First-principles data

reaction Mo(CH2CHCH2)Cp(CO)* → Mo(CH2CHCH2)(Cp)* + CO* on Mo(110)
functional: harmonic transition-state theory on rev-vdW-DF2
remark: this method missed its lab check on barriers
log10 of the forward rate coefficient in s⁻¹ at 200 °C: 5.1
log10 of the forward rate coefficient in s⁻¹ at 300 °C: 6.4
log10 of the forward rate coefficient in s⁻¹ at 400 °C: 7.4
300 °C reverse rate constant per site at unit coverages, log10(k/s⁻¹): 7.6

C6* (chain) → CCCCC* + C* on Ru(10-15), chain-C6: a chain of bare carbon atoms
functional: harmonic transition-state theory on RPBE//rev-vdW-DF2
log10 of the forward rate coefficient in s⁻¹ at 200 °C: 1.0
log10 of the forward rate coefficient in s⁻¹ at 300 °C: 3.1
log10 of the forward rate coefficient in s⁻¹ at 400 °C: 4.6
300 °C reverse rate constant per site at unit coverages, log10(k/s⁻¹): 2.1